Relaxed structures from a DFT study of C on O's site next to La on Hf's site in HfO2 (P21/c)

They can include metastable forms and reference structures, such as a clean host or a free molecule. Learned potentials proposed many of the starting structures, and made any amorphous part.

A periodic cell (CHf47LaO95, net moment 1 μB), relaxed in HSE06:
144
Lattice="-4.2463 10.3485 -5.2284 4.2463 10.3485 5.2284 11.134 -5.1742 -5.2284" pbc="T T T"
Hf 7.839 7.622 -8.952
O 6.161 6.599 -8.146
C 5.896 3.758 -8.03
O 6.69 9.149 -7.747
O 3.408 6.866 -7.055
O 8.551 7.031 -7.101
O 8.463 1.761 -7.05
Hf 5.13 7.977 -6.773
Hf -0.02 7.96 -6.749
Hf 4.958 2.614 -6.502
La 7.302 5.217 -6.47
Hf 7.348 0.192 -6.318
Hf 2.214 5.388 -6.315
Hf 2.196 10.546 -6.286
Hf 7.355 10.576 -6.323
O 9.071 -0.86 -6.045
O 3.858 4.239 -5.984
O -1.182 9.466 -6.016
O 3.917 9.453 -6.026
O 9.075 9.514 -6.026
O 9.237 4.232 -5.93
O 5.783 1.206 -5.269
O 10.898 1.333 -5.343
O 0.63 6.503 -5.348
O 5.656 6.549 -5.289
O 10.904 6.52 -5.328
O 0.63 11.678 -5.317
O 5.767 11.677 -5.331
O 10.888 11.695 -5.333
O 1.103 9.011 -5.103
O 6.268 9.032 -5.133
O 6.096 3.688 -4.999
O -2.177 11.244 -4.451
O 8.106 0.893 -4.44
O 2.917 6.03 -4.419
O 2.942 11.2 -4.413
O 8.103 11.285 -4.433
Hf 9.844 15.54 -4.386
O 8.12 6.062 -4.336
Hf 4.659 10.098 -4.159
Hf 9.805 -0.201 -4.136
Hf 4.654 4.969 -4.108
Hf 9.804 4.957 -4.115
Hf -0.478 10.142 -4.126
Hf 9.791 10.123 -4.127
Hf 12.048 2.378 -3.708
Hf 1.766 7.544 -3.706
Hf 6.897 7.514 -3.721
Hf 12.023 7.55 -3.706
Hf 1.773 12.717 -3.69
Hf 6.829 12.672 -3.719
Hf 11.985 12.692 -3.733
Hf 6.909 2.332 -3.637
O 8.58 -1.671 -3.414
O 3.481 3.471 -3.384
O 8.595 3.462 -3.378
O 3.481 8.614 -3.422
O -1.774 8.731 -3.351
O 8.594 8.664 -3.399
O 3.507 13.795 -3.423
O 8.9 13.815 -3.372
O -1.587 13.866 -3.435
O 5.294 11.598 -2.775
O 5.324 1.234 -2.69
O 10.455 1.282 -2.726
O 0.191 6.424 -2.744
O 5.32 6.418 -2.699
O 10.467 6.445 -2.711
O 10.426 11.53 -2.681
O 0.199 11.603 -2.717
O 5.319 16.773 -2.723
O 5.793 -1.272 -2.487
O 0.691 3.93 -2.526
O 5.803 3.913 -2.45
O 10.921 3.924 -2.501
O 0.643 9.081 -2.516
O 5.783 9.085 -2.516
O 10.94 9.06 -2.491
O 0.708 14.281 -2.497
O 5.836 14.254 -2.517
O 7.541 12.018 -1.867
O 2.542 1.702 -1.845
O 7.651 1.69 -1.77
O 12.782 1.727 -1.819
O 2.502 6.897 -1.815
O 7.618 6.907 -1.79
O 12.791 6.889 -1.822
O 2.51 12.071 -1.803
O 2.504 17.24 -1.807
Hf -0.886 2.841 -1.582
Hf 4.24 2.808 -1.51
Hf 9.364 2.8 -1.526
Hf -0.871 7.944 -1.526
Hf 4.226 7.966 -1.534
Hf 9.341 7.976 -1.524
Hf 4.223 13.148 -1.536
Hf -0.885 13.171 -1.53
Hf 1.377 0.208 -1.142
Hf 1.343 5.388 -1.087
Hf 6.469 5.388 -1.077
Hf 11.546 5.408 -1.123
Hf 6.42 10.509 -1.089
Hf 1.321 10.553 -1.075
Hf 1.326 15.738 -1.087
O 13.277 4.319 -0.879
O 3.056 4.307 -0.802
O 8.196 4.306 -0.792
O 3.07 9.494 -0.829
O 8.163 9.468 -0.781
O 3.052 14.663 -0.816
O -0.169 1.385 -0.234
O 4.894 6.513 -0.109
O 9.978 6.496 -0.117
O 4.9 11.669 -0.145
O 0.269 19.392 0.029
O 5.372 3.843 0.13
O 10.524 3.832 0.12
O 0.241 3.878 0.091
O 0.359 9.016 0.136
O 5.37 9.009 0.102
O 10.481 8.991 0.119
O 0.245 14.214 0.13
O 5.349 14.183 0.097
O 7.197 6.032 0.823
O 2.088 6.061 0.785
O 12.272 6.054 0.767
O 2.088 11.234 0.795
O 7.241 11.259 0.76
O 2.078 16.419 0.8
Hf 3.822 4.987 1.08
Hf 8.924 4.961 1.087
Hf 3.792 10.141 1.066
Hf 8.914 10.103 1.112
Hf 3.803 15.312 1.065
Hf 6.015 7.542 1.528
Hf 11.134 7.556 1.539
Hf 6.032 12.725 1.506
O 2.643 8.626 1.795
O 7.719 8.629 1.827
O 2.607 13.829 1.789
O 4.47 11.615 2.447
O 4.447 6.441 2.51
O 4.945 9.103 2.688
Hf 3.365 7.991 3.681

A periodic cell (CHf47LaO95, charge -1), relaxed in HSE06:
144
Lattice="-4.2463 10.3485 -5.2284 4.2463 10.3485 5.2284 11.134 -5.1742 -5.2284" pbc="T T T"
Hf 7.832 7.619 -8.956
O 6.158 6.631 -8.145
C 6.012 3.761 -8.006
O 6.688 9.156 -7.749
O 8.468 1.74 -7.05
O 8.554 7.035 -7.107
O 3.394 6.882 -7.04
Hf -0.021 7.968 -6.75
Hf 5.128 7.978 -6.769
Hf 4.989 2.682 -6.546
La 7.292 5.21 -6.493
Hf 7.338 0.189 -6.324
Hf 2.204 5.393 -6.307
Hf 2.199 10.551 -6.284
Hf 7.357 10.569 -6.324
O 9.068 -0.87 -6.041
O 3.833 4.25 -5.968
O -1.18 9.478 -6.024
O 3.924 9.468 -6.026
O 9.085 9.512 -6.044
O 9.235 4.216 -5.927
O 10.952 -3.8 -5.442
O 5.782 1.227 -5.281
O 10.897 1.33 -5.346
O 0.623 6.511 -5.345
O 10.902 6.513 -5.328
O 5.644 6.552 -5.284
O 0.633 11.681 -5.316
O 5.785 11.684 -5.335
O 10.874 11.696 -5.329
O 1.104 9.016 -5.102
O 6.268 9.024 -5.136
O 6.096 3.705 -4.994
O 8.101 0.891 -4.438
O 2.91 6.035 -4.407
O -2.178 11.241 -4.447
O 2.95 11.207 -4.412
O 8.08 11.207 -4.42
O 8.113 6.051 -4.329
Hf 9.824 15.502 -4.314
Hf 4.68 10.118 -4.157
Hf 9.8 -0.201 -4.138
Hf 9.797 4.948 -4.116
Hf 4.648 4.971 -4.109
Hf -0.487 10.133 -4.126
Hf 9.798 10.1 -4.126
Hf 12.045 2.379 -3.706
Hf 6.896 7.507 -3.723
Hf 12.022 7.539 -3.699
Hf 1.767 7.551 -3.701
Hf 1.773 12.716 -3.686
Hf 6.925 12.697 -3.711
Hf 11.908 12.731 -3.711
Hf 6.902 2.334 -3.646
O 8.573 -1.669 -3.412
O 3.477 3.47 -3.38
O 8.593 3.456 -3.375
O 3.487 8.626 -3.423
O 8.606 8.633 -3.405
O -1.773 8.716 -3.362
O 8.917 13.684 -3.436
O 3.506 13.794 -3.423
O -1.581 13.861 -3.447
O 5.321 11.61 -2.776
O 5.32 1.24 -2.692
O 10.451 1.283 -2.732
O 0.199 6.42 -2.743
O 5.318 6.419 -2.696
O 10.466 6.427 -2.707
O 10.43 11.461 -2.684
O 0.201 11.597 -2.718
O 5.311 16.78 -2.722
O 5.792 -1.263 -2.486
O 0.687 3.925 -2.516
O 10.921 3.917 -2.496
O 10.949 9.022 -2.483
O 0.64 9.079 -2.515
O 5.791 9.09 -2.519
O 0.71 14.282 -2.495
O 5.835 14.267 -2.516
O 5.799 3.914 -2.447
O 2.531 1.713 -1.833
O 7.646 1.694 -1.772
O 12.774 1.731 -1.808
O 2.504 6.904 -1.81
O 7.613 6.906 -1.783
O 12.789 6.88 -1.811
O 7.55 12.042 -1.843
O 2.514 12.066 -1.803
O 2.504 17.248 -1.806
Hf -0.887 2.829 -1.568
Hf 4.235 2.808 -1.507
Hf 9.367 2.794 -1.519
Hf -0.889 7.932 -1.539
Hf 4.233 7.972 -1.538
Hf 9.343 7.967 -1.521
Hf 4.236 13.145 -1.544
Hf -0.882 13.167 -1.536
Hf 1.357 0.208 -1.135
Hf 1.342 5.39 -1.089
Hf 6.468 5.384 -1.073
Hf 11.552 5.397 -1.109
Hf 1.318 10.548 -1.073
Hf 6.431 10.526 -1.098
Hf 1.332 15.746 -1.069
O 13.271 4.313 -0.862
O 3.061 4.317 -0.804
O 8.196 4.303 -0.789
O 3.069 9.491 -0.828
O 8.169 9.475 -0.793
O 3.057 14.66 -0.827
O 4.895 6.514 -0.107
O 9.977 6.496 -0.113
O 4.897 11.668 -0.145
O 0.273 19.395 0
O 5.371 3.844 0.133
O 10.524 3.835 0.123
O 0.243 3.879 0.092
O 0.362 9.015 0.141
O 5.373 9.009 0.094
O 10.477 8.992 0.122
O 0.249 14.199 0.129
O 5.343 14.182 0.101
O 7.196 6.028 0.827
O 12.253 6.033 0.8
O 2.086 6.06 0.79
O 2.088 11.225 0.797
O 7.223 11.245 0.775
O 2.066 16.389 0.803
Hf 3.823 4.989 1.086
Hf 8.93 4.955 1.092
Hf 3.797 10.137 1.064
Hf 8.914 10.117 1.101
Hf 3.778 15.315 1.066
Hf 6.018 7.544 1.527
Hf 11.13 7.557 1.544
Hf 6.027 12.729 1.511
O 2.641 8.628 1.799
O 7.727 8.628 1.817
O 2.612 13.807 1.792
O 4.447 6.444 2.513
O 4.466 11.612 2.453
O 4.947 9.105 2.676
Hf 3.362 7.997 3.689

A periodic cell (CHf47LaO95, charge -2, net moment 1 μB), relaxed in HSE06:
144
Lattice="-4.2463 10.3485 -5.2284 4.2463 10.3485 5.2284 11.134 -5.1742 -5.2284" pbc="T T T"
Hf 7.843 7.587 -8.924
O 6.334 6.648 -7.815
O 6.695 9.166 -7.734
C 6.802 3.86 -7.622
O 8.56 1.669 -7.062
O 3.431 6.859 -7.067
O 8.635 6.88 -7.051
Hf 5.101 2.785 -6.737
Hf -0.015 7.979 -6.749
Hf 5.129 7.998 -6.744
Hf 7.342 0.211 -6.33
Hf 2.223 5.387 -6.316
Hf 7.362 5.457 -6.293
Hf 2.199 10.573 -6.307
Hf 7.354 10.577 -6.319
O -1.141 9.52 -6.06
O 9.062 -0.886 -6.022
O 3.905 4.284 -5.998
O 9.1 4.309 -6.008
O 3.907 9.485 -6.024
O 9.061 9.46 -6.033
O 5.747 11.658 -5.356
O 5.773 1.305 -5.325
O 10.899 1.353 -5.345
O 0.643 6.506 -5.345
O 5.744 6.515 -5.292
O 10.916 6.511 -5.329
O 0.645 11.692 -5.336
O 10.865 11.653 -5.344
O 1.133 9.012 -5.109
O 6.239 9.011 -5.12
O 6.226 3.839 -5.033
O 8.089 0.891 -4.441
O 2.946 6.054 -4.43
O 8.103 6.061 -4.366
O -2.146 11.213 -4.42
O 2.941 11.215 -4.414
O 8.058 11.181 -4.426
Hf 9.802 -0.2 -4.134
Hf 9.804 4.947 -4.14
Hf 4.675 4.955 -4.133
Hf -0.449 10.127 -4.137
Hf 4.66 10.125 -4.15
Hf 9.798 10.121 -4.137
La 9.802 15.353 -4.051
Hf 6.892 2.371 -3.699
Hf 12.032 2.376 -3.712
Hf 1.766 7.544 -3.699
Hf 6.885 7.543 -3.687
Hf 12.039 7.541 -3.694
Hf 1.776 12.728 -3.694
Hf 6.861 12.676 -3.681
Hf 12.01 12.732 -3.721
O -1.557 8.566 -3.471
O 8.611 -1.695 -3.402
O 3.484 3.465 -3.404
O 8.599 3.466 -3.407
O 3.492 8.621 -3.422
O 8.606 8.631 -3.407
O -1.593 13.835 -3.41
O 3.499 13.794 -3.428
O 8.504 13.666 -3.34
O 5.317 1.264 -2.724
O 10.44 1.288 -2.736
O 0.219 6.413 -2.728
O 5.311 6.424 -2.708
O 10.463 6.423 -2.728
O 10.449 11.51 -2.714
O 0.22 11.6 -2.726
O 5.266 11.579 -2.723
O 5.326 16.788 -2.72
O 5.788 -1.234 -2.489
O 0.691 3.915 -2.497
O 5.793 3.918 -2.468
O 10.908 3.905 -2.529
O 10.946 9.045 -2.493
O 0.695 9.093 -2.492
O 5.8 9.084 -2.512
O 0.707 14.278 -2.496
O 5.788 14.27 -2.5
O 2.531 1.72 -1.825
O 7.633 1.71 -1.805
O 12.783 1.687 -1.843
O 2.516 6.895 -1.808
O 7.606 6.902 -1.795
O 12.797 6.881 -1.829
O 7.58 11.994 -1.794
O 2.504 12.082 -1.796
O 2.509 17.26 -1.799
Hf -0.877 2.819 -1.537
Hf 4.23 2.807 -1.521
Hf 9.355 2.798 -1.53
Hf -0.907 7.98 -1.541
Hf 4.231 7.97 -1.532
Hf 9.343 7.974 -1.523
Hf 4.233 13.149 -1.53
Hf -0.853 13.16 -1.513
Hf 1.351 0.211 -1.104
Hf 1.33 5.393 -1.081
Hf 6.454 5.385 -1.077
Hf 11.565 5.391 -1.125
Hf 6.438 10.54 -1.083
Hf 1.336 10.559 -1.083
Hf 1.34 15.746 -1.073
O 13.237 4.255 -0.965
O 3.053 4.307 -0.798
O 8.157 4.292 -0.802
O 3.073 9.499 -0.833
O 8.164 9.46 -0.783
O 3.069 14.66 -0.826
O -0.087 1.461 -0.174
O 4.882 6.506 -0.111
O 9.876 6.508 -0.142
O 4.886 11.677 -0.115
O 0.369 19.281 -0.04
O 5.359 3.846 0.126
O 10.468 3.827 0.098
O 0.254 3.91 0.134
O 0.271 9.025 0.113
O 5.364 8.995 0.096
O 10.486 9.02 0.112
O 0.253 14.19 0.121
O 5.368 14.185 0.111
O 12.131 6.121 0.701
O 2.082 6.049 0.791
O 7.175 6.018 0.826
O 2.081 11.205 0.806
O 7.188 11.204 0.817
O 2.087 16.345 0.791
Hf 3.809 4.981 1.086
Hf 8.926 4.965 1.076
Hf 3.802 10.131 1.074
Hf 8.913 10.142 1.086
Hf 3.798 15.309 1.076
Hf 6.024 7.55 1.525
Hf 11.109 7.579 1.53
Hf 6.021 12.718 1.526
O 2.648 8.592 1.747
O 7.751 8.615 1.804
O 2.632 13.796 1.79
O 4.463 6.433 2.498
O 4.457 11.602 2.478
O 4.943 9.11 2.664
Hf 3.368 7.987 3.673

A periodic cell (CHf47LaO95, net moment 1 μB), relaxed in DD-r2SCAN (22% exact exchange):
144
Lattice="-4.2408 10.328 -5.2028 4.2408 10.328 5.2028 11.0645 -5.164 -5.2028" pbc="T T T"
Hf 7.77 7.61 -8.904
O 6.097 6.58 -8.097
C 5.834 3.742 -8
O 6.641 9.133 -7.713
O 8.366 1.813 -6.971
O 3.355 6.875 -6.998
O 8.46 7.056 -7.031
Hf -0.038 7.941 -6.711
Hf 5.088 7.957 -6.736
Hf 4.914 2.603 -6.466
La 7.255 5.194 -6.445
Hf 7.289 0.191 -6.28
Hf 2.185 5.374 -6.28
Hf 2.166 10.523 -6.251
Hf 7.299 10.551 -6.288
O 9.03 -0.823 -6.041
O 3.839 4.251 -5.969
O -1.174 9.476 -6.006
O 3.897 9.459 -6.014
O 9.035 9.525 -6.018
O 9.237 4.3 -5.948
O 10.822 1.333 -5.307
O 0.606 6.493 -5.311
O 5.608 6.538 -5.257
O 10.835 6.516 -5.288
O 0.604 11.658 -5.28
O 5.719 11.659 -5.297
O 10.812 11.674 -5.295
O 5.733 1.207 -5.229
O 1.09 8.991 -5.08
O 6.23 9.012 -5.11
O 6.059 3.677 -4.978
O 8.036 0.863 -4.39
O 2.875 5.994 -4.37
O -2.202 11.19 -4.391
O 2.899 11.156 -4.367
O 8.036 11.237 -4.386
Hf 9.772 15.511 -4.362
O 8.046 6.017 -4.283
Hf 9.748 -0.197 -4.113
Hf 4.622 4.961 -4.085
Hf 9.75 4.955 -4.092
Hf -0.483 10.124 -4.1
Hf 4.628 10.084 -4.135
Hf 9.734 10.105 -4.104
Hf 11.978 2.375 -3.683
Hf 1.747 7.533 -3.683
Hf 6.849 7.501 -3.7
Hf 11.954 7.541 -3.683
Hf 1.751 12.695 -3.667
Hf 6.793 12.657 -3.695
Hf 11.913 12.669 -3.71
Hf 6.861 2.33 -3.616
O 8.544 -1.691 -3.418
O 3.473 3.436 -3.386
O 8.567 3.425 -3.395
O 3.472 8.576 -3.421
O 8.559 8.621 -3.403
O -1.751 8.679 -3.359
O 3.494 13.746 -3.422
O -1.564 13.799 -3.445
O 8.836 13.768 -3.375
O 5.255 11.575 -2.752
O 5.281 1.229 -2.665
O 10.391 1.275 -2.703
O 0.174 6.412 -2.72
O 5.279 6.404 -2.678
O 10.401 6.432 -2.69
O 10.355 11.504 -2.654
O 0.183 11.577 -2.692
O 5.277 16.738 -2.7
O 5.764 -1.267 -2.475
O 0.689 3.927 -2.515
O 10.868 3.919 -2.491
O 10.887 9.047 -2.48
O 0.645 9.065 -2.506
O 5.756 9.069 -2.506
O 5.803 14.232 -2.505
O 0.703 14.256 -2.486
O 5.776 3.908 -2.442
O 2.502 1.729 -1.802
O 12.697 1.75 -1.781
O 2.467 6.91 -1.779
O 7.558 6.92 -1.756
O 12.706 6.903 -1.784
O 7.476 12.02 -1.828
O 2.476 12.07 -1.77
O 2.468 17.231 -1.769
O 7.591 1.714 -1.737
Hf -0.883 2.833 -1.57
Hf 4.217 2.799 -1.497
Hf 9.316 2.791 -1.517
Hf -0.868 7.928 -1.512
Hf 4.203 7.948 -1.522
Hf 9.292 7.96 -1.513
Hf -0.884 13.14 -1.517
Hf 4.2 13.118 -1.524
Hf 1.364 0.205 -1.129
Hf 1.332 5.376 -1.078
Hf 6.433 5.375 -1.07
Hf 11.481 5.395 -1.114
Hf 1.309 10.528 -1.066
Hf 6.382 10.485 -1.081
Hf 1.314 15.702 -1.076
O 13.227 4.338 -0.899
O 3.058 4.327 -0.819
O 8.171 4.322 -0.81
O 3.069 9.5 -0.841
O 8.138 9.477 -0.796
O 3.052 14.658 -0.827
O -0.174 1.387 -0.221
O 4.863 6.502 -0.099
O 9.921 6.49 -0.108
O 4.868 11.648 -0.134
O 0.272 19.349 0.032
O 5.353 3.833 0.127
O 10.478 3.825 0.116
O 0.246 3.867 0.088
O 0.369 8.988 0.138
O 5.349 8.987 0.101
O 10.438 8.975 0.116
O 0.252 14.185 0.127
O 5.33 14.151 0.096
O 2.062 6.018 0.81
O 7.147 5.996 0.843
O 12.193 6.016 0.788
O 2.063 11.186 0.82
O 7.186 11.208 0.787
O 2.049 16.358 0.83
Hf 3.807 4.977 1.079
Hf 8.884 4.955 1.086
Hf 3.777 10.124 1.068
Hf 8.873 10.085 1.113
Hf 3.791 15.285 1.066
Hf 5.988 7.529 1.524
Hf 11.081 7.545 1.534
Hf 6.004 12.702 1.505
O 2.656 8.58 1.769
O 7.705 8.583 1.8
O 2.621 13.775 1.761
O 4.448 11.591 2.447
O 4.426 6.424 2.509
O 4.936 9.089 2.676
Hf 3.362 7.971 3.669

A periodic cell (CHf47LaO95, charge -1), relaxed in DD-r2SCAN (22% exact exchange):
144
Lattice="-4.2408 10.328 -5.2028 4.2408 10.328 5.2028 11.0645 -5.164 -5.2028" pbc="T T T"
Hf 7.763 7.607 -8.91
O 6.095 6.614 -8.098
C 5.958 3.75 -7.973
O 6.638 9.139 -7.717
O 8.378 1.781 -6.976
O 3.341 6.888 -6.985
O 8.463 7.062 -7.038
Hf -0.041 7.948 -6.714
Hf 5.084 7.958 -6.734
Hf 4.946 2.671 -6.514
La 7.244 5.192 -6.467
Hf 7.279 0.187 -6.288
Hf 2.172 5.377 -6.273
Hf 2.168 10.526 -6.251
Hf 7.301 10.544 -6.291
O 9.024 -0.838 -6.035
O -1.175 9.485 -6.014
O 3.902 9.472 -6.014
O 9.044 9.524 -6.037
O 3.808 4.256 -5.95
O 9.228 4.275 -5.942
O 10.878 -3.789 -5.407
O 10.82 1.329 -5.31
O 0.598 6.5 -5.31
O 5.594 6.54 -5.253
O 10.831 6.507 -5.291
O 0.606 11.659 -5.28
O 5.734 11.663 -5.303
O 10.799 11.674 -5.294
O 5.73 1.227 -5.244
O 1.09 8.994 -5.08
O 6.229 9.004 -5.115
O 6.057 3.694 -4.974
O 8.03 0.862 -4.39
O 2.867 5.999 -4.361
O -2.204 11.186 -4.389
O 2.906 11.162 -4.368
O 8.011 11.162 -4.375
O 8.04 6.008 -4.277
Hf 9.756 15.473 -4.29
Hf 9.741 -0.198 -4.116
Hf 9.741 4.945 -4.094
Hf 4.615 4.961 -4.087
Hf -0.494 10.114 -4.102
Hf 4.646 10.102 -4.135
Hf 9.74 10.085 -4.104
Hf 11.974 2.375 -3.683
Hf 1.747 7.539 -3.68
Hf 6.847 7.494 -3.704
Hf 11.952 7.528 -3.678
Hf 1.75 12.694 -3.665
Hf 6.88 12.677 -3.691
Hf 11.839 12.707 -3.693
Hf 6.853 2.331 -3.627
O -1.559 13.794 -3.457
O 8.534 -1.688 -3.416
O 3.466 3.436 -3.379
O 8.563 3.42 -3.391
O 3.475 8.587 -3.423
O 8.569 8.592 -3.409
O -1.751 8.664 -3.37
O 8.861 13.643 -3.438
O 3.491 13.744 -3.425
O 5.279 11.585 -2.754
O 5.276 1.234 -2.669
O 10.386 1.276 -2.709
O 0.182 6.406 -2.721
O 5.277 6.404 -2.676
O 10.4 6.414 -2.687
O 10.359 11.438 -2.658
O 0.183 11.571 -2.695
O 5.269 16.743 -2.701
O 5.762 -1.259 -2.476
O 0.683 3.921 -2.507
O 10.866 3.911 -2.487
O 10.894 9.01 -2.475
O 0.641 9.062 -2.506
O 5.762 9.073 -2.511
O 5.801 14.241 -2.506
O 0.704 14.256 -2.485
O 5.77 3.908 -2.44
O 2.492 1.737 -1.793
O 12.689 1.753 -1.773
O 2.47 6.915 -1.776
O 7.552 6.918 -1.752
O 12.704 6.891 -1.777
O 7.488 12.04 -1.813
O 2.479 12.063 -1.772
O 2.468 17.237 -1.771
O 7.585 1.716 -1.741
Hf -0.885 2.82 -1.558
Hf 4.21 2.799 -1.495
Hf 9.318 2.785 -1.512
Hf -0.886 7.914 -1.526
Hf 9.293 7.95 -1.513
Hf 4.209 7.953 -1.527
Hf -0.882 13.136 -1.524
Hf 4.211 13.115 -1.533
Hf 1.345 0.204 -1.124
Hf 1.331 5.376 -1.082
Hf 6.431 5.371 -1.068
Hf 11.488 5.383 -1.102
Hf 1.305 10.522 -1.065
Hf 6.393 10.502 -1.091
Hf 1.319 15.709 -1.06
O 13.219 4.329 -0.879
O 3.061 4.336 -0.82
O 8.169 4.318 -0.808
O 3.067 9.495 -0.84
O 8.141 9.48 -0.808
O 3.055 14.655 -0.839
O 4.863 6.502 -0.098
O 9.92 6.488 -0.105
O 4.865 11.646 -0.136
O 0.276 19.351 0
O 5.352 3.833 0.129
O 10.476 3.825 0.118
O 0.247 3.867 0.088
O 0.372 8.986 0.14
O 5.352 8.987 0.091
O 10.432 8.974 0.117
O 5.322 14.15 0.098
O 0.254 14.169 0.126
O 2.06 6.018 0.814
O 7.147 5.993 0.844
O 12.175 5.995 0.82
O 2.064 11.177 0.819
O 7.171 11.197 0.797
O 2.038 16.327 0.83
Hf 8.889 4.948 1.089
Hf 3.808 4.979 1.085
Hf 3.782 10.119 1.063
Hf 8.873 10.098 1.101
Hf 3.765 15.287 1.065
Hf 5.989 7.531 1.522
Hf 11.076 7.544 1.538
Hf 5.998 12.706 1.508
O 2.652 8.583 1.773
O 7.71 8.584 1.79
O 2.623 13.753 1.764
O 4.426 6.427 2.51
O 4.444 11.586 2.45
O 4.937 9.089 2.662
Hf 3.358 7.977 3.675

A periodic cell (CHf47LaO95, charge -2, net moment 1 μB), relaxed in DD-r2SCAN (22% exact exchange):
144
Lattice="-4.2408 10.328 -5.2028 4.2408 10.328 5.2028 11.0645 -5.164 -5.2028" pbc="T T T"
Hf 7.78 7.577 -8.881
O 6.281 6.636 -7.77
O 6.65 9.149 -7.703
C 6.756 3.855 -7.587
O 8.488 1.685 -7.01
O 3.377 6.871 -7.012
O 8.563 6.888 -6.996
Hf 5.062 2.774 -6.706
Hf -0.033 7.961 -6.715
Hf 5.086 7.98 -6.71
Hf 7.288 0.208 -6.3
Hf 2.192 5.374 -6.286
Hf 7.31 5.443 -6.259
Hf 2.169 10.55 -6.277
Hf 7.299 10.552 -6.288
O -1.136 9.524 -6.051
O 9.019 -0.86 -6.014
O 3.886 4.3 -5.996
O 9.057 4.322 -5.994
O 3.888 9.492 -6.017
O 9.019 9.466 -6.025
O 5.725 1.307 -5.295
O 10.826 1.353 -5.313
O 0.619 6.497 -5.313
O 5.694 6.505 -5.262
O 10.844 6.501 -5.297
O 5.698 11.637 -5.325
O 10.793 11.634 -5.314
O 0.621 11.672 -5.305
O 1.12 8.993 -5.09
O 6.2 8.99 -5.101
O 6.19 3.831 -5.015
O 8.022 0.866 -4.398
O 2.904 6.018 -4.388
O 7.985 11.128 -4.382
O -2.162 11.171 -4.381
O 2.898 11.17 -4.372
O 8.035 6.025 -4.322
Hf 9.746 -0.197 -4.115
Hf 4.643 4.948 -4.114
Hf 9.748 4.941 -4.12
Hf -0.456 10.112 -4.116
Hf 4.628 10.109 -4.13
Hf 9.741 10.106 -4.118
La 9.739 15.331 -4.029
Hf 6.847 2.371 -3.681
Hf 11.964 2.374 -3.693
Hf 1.747 7.533 -3.681
Hf 6.84 7.532 -3.67
Hf 11.97 7.531 -3.676
Hf 1.758 12.707 -3.677
Hf 6.814 12.655 -3.666
Hf 11.945 12.71 -3.707
O -1.541 8.529 -3.474
O 8.578 -1.722 -3.412
O 3.476 3.434 -3.411
O 8.565 3.436 -3.41
O 3.482 8.581 -3.427
O 8.572 8.59 -3.413
O 8.483 13.595 -3.357
O 3.49 13.744 -3.432
O -1.574 13.783 -3.415
O 5.277 1.26 -2.706
O 10.378 1.281 -2.717
O 0.206 6.399 -2.709
O 5.272 6.409 -2.691
O 10.399 6.409 -2.71
O 10.385 11.487 -2.694
O 0.208 11.576 -2.707
O 5.226 11.553 -2.705
O 5.283 16.754 -2.7
O 5.76 -1.229 -2.483
O 0.69 3.91 -2.491
O 5.766 3.913 -2.463
O 10.855 3.899 -2.521
O 10.893 9.032 -2.488
O 0.693 9.079 -2.486
O 5.772 9.07 -2.506
O 5.763 14.245 -2.496
O 0.707 14.254 -2.49
O 2.5 1.74 -1.798
O 7.574 1.731 -1.776
O 12.701 1.709 -1.811
O 2.484 6.907 -1.778
O 7.546 6.915 -1.767
O 12.711 6.896 -1.792
O 7.514 12.007 -1.758
O 2.472 12.084 -1.765
O 2.477 17.25 -1.771
Hf -0.872 2.812 -1.53
Hf 4.208 2.8 -1.514
Hf 9.307 2.789 -1.523
Hf -0.902 7.961 -1.534
Hf 4.209 7.953 -1.524
Hf 9.294 7.958 -1.518
Hf -0.846 13.131 -1.506
Hf 4.212 13.12 -1.523
Hf 1.342 0.209 -1.1
Hf 1.322 5.38 -1.077
Hf 6.42 5.372 -1.074
Hf 11.502 5.377 -1.122
Hf 1.327 10.536 -1.078
Hf 6.402 10.519 -1.079
Hf 1.332 15.712 -1.069
O 13.192 4.279 -0.993
O 3.055 4.324 -0.817
O 8.132 4.308 -0.819
O 3.074 9.505 -0.849
O 8.14 9.47 -0.803
O 3.071 14.656 -0.843
O -0.088 1.464 -0.169
O 4.854 6.497 -0.106
O 9.817 6.505 -0.138
O 4.856 11.657 -0.108
O 0.376 19.24 -0.044
O 5.342 3.837 0.119
O 10.423 3.816 0.089
O 0.262 3.901 0.126
O 0.28 9.003 0.107
O 5.346 8.976 0.09
O 10.443 9.002 0.105
O 0.261 14.16 0.115
O 5.351 14.156 0.104
O 12.031 6.061 0.731
O 2.061 6.013 0.809
O 7.129 5.984 0.841
O 2.058 11.158 0.826
O 7.139 11.157 0.835
O 2.064 16.287 0.808
Hf 3.798 4.975 1.081
Hf 8.89 4.96 1.071
Hf 3.789 10.114 1.071
Hf 8.875 10.126 1.081
Hf 3.787 15.282 1.071
Hf 6 7.539 1.515
Hf 11.056 7.568 1.521
Hf 5.996 12.696 1.516
O 2.66 8.548 1.715
O 7.736 8.576 1.774
O 2.644 13.744 1.759
O 4.444 6.418 2.491
O 4.438 11.577 2.471
O 4.935 9.095 2.646
Hf 3.367 7.968 3.655
